At the revPBE level, β-CoAl shows a total magnetic moment per atom of 0.00 μB/atom.